{"formula": "orthorhombic PbPdCa", "sg": "Pnma, No. 62", "xc": "DFT-r2SCAN", "D_calc [g cm⁻³]": 8.22, "E_compound − E_competing phases [meV per atom]": -43, "energy of cohesion [eV per atom]": 3.70, "electronic density of states at the Fermi level N(EF) [per eV per atom]": 0.42}